Computed values

With DFT-r2SCAN, we obtain for tetragonal CaMg4Sn2Ge [#123] a total magnetic moment per atom of 0.00 Bohr magnetons per atom.

Calculations on triclinic CdSbS3 [#2] with r2SCAN+rVV10 yield a total magnetic moment per atom of 0.00 Bohr magnetons per atom.

Calculations on K2BeO2 [P21/c] with r2SCAN+rVV10 yield a total magnetic moment per atom of 0.00 Bohr magnetons per atom.

Calculations on orthorhombic ZnSnN2 [#26] with r2SCAN+rVV10 yield a total magnetic moment per atom of 0.00 Bohr magnetons per atom.

Calculations on cubic YIrC [#198] with DFT-r2SCAN yield a total magnetic moment per atom of 0.00 Bohr magnetons per atom.

Calculations on Lu2ScIn [P4/mmm] with DFT-r2SCAN yield a total magnetic moment per atom of 0.00 Bohr magnetons per atom.

With DFT-PBE, we obtain for La2RhN3 [Immm] a total magnetic moment per atom of 0.00 Bohr magnetons per atom.

Calculations on cubic Li7Pd4Ga5 [#215] with DFT-r2SCAN yield a total magnetic moment per atom of 0.00 Bohr magnetons per atom.

Calculations on trigonal SnAs2O6 [#162] with DFT-HSE06 yield a total magnetic moment per atom of 0.00 Bohr magnetons per atom.

Calculations on monoclinic Na2InNpO6 [#14] with DFT-r2SCAN yield a total magnetic moment per atom of 0.00 Bohr magnetons per atom.

With r2SCAN+rVV10, we obtain for hexagonal EuCl3 a total magnetic moment per atom of 1.50 Bohr magnetons per atom.

Calculations on trigonal NaLi3N [#164] with r2SCAN+rVV10 yield a total magnetic moment per atom of 0.00 Bohr magnetons per atom.

Calculations on trigonal LiSi5S [#164] with r2SCAN+rVV10 yield a total magnetic moment per atom of 0.00 Bohr magnetons per atom.

Calculations on tetragonal CeThO4 [#123] with r2SCAN+rVV10 yield a total magnetic moment per atom of 0.00 Bohr magnetons per atom.

Calculations on rhombohedral ordered Ga0.5Al0.5Sb [#160] with r2SCAN+rVV10 yield a total magnetic moment per atom of 0.00 Bohr magnetons per atom.

With DFT-r2SCAN, we obtain for Ca4Ni7Ge6 [Im-3m] a total magnetic moment per atom of 0.00 Bohr magnetons per atom.

Calculations on orthorhombic Pd2AgH3 [#71] with DFT-r2SCAN yield a total magnetic moment per atom of 0.00 Bohr magnetons per atom.

With DFT-HSE06, we obtain for RbAc2GaSb2O10 [P4/mmm] a total magnetic moment per atom of 0.00 Bohr magnetons per atom.

With DFT-r2SCAN, we obtain for monoclinic LiLaSb2 [#11] a total magnetic moment per atom of 0.00 Bohr magnetons per atom.

With r2SCAN+rVV10, we obtain for Hg7Sb2 [R-3] a total magnetic moment per atom of 0.00 Bohr magnetons per atom.

With rev-vdW-DF2, we obtain for HgPSeS2 [P-1] a total magnetic moment per atom of 0.00 Bohr magnetons per atom.

With r2SCAN+rVV10, we obtain for orthorhombic TlSnBrF2 [#46] a total magnetic moment per atom of 0.00 Bohr magnetons per atom.

With DFT-r2SCAN, we obtain for orthorhombic YCoB4 [#55] a total magnetic moment per atom of 0.00 Bohr magnetons per atom.

Calculations on orthorhombic TaNiH2 [#63] with DFT-r2SCAN yield a total magnetic moment per atom of 0.00 Bohr magnetons per atom.